amorphous Ga36In33Sn31 oxide / r2SCAN+rVV10 (remark: a learned potential made the glass) / density 6.24 g/cm³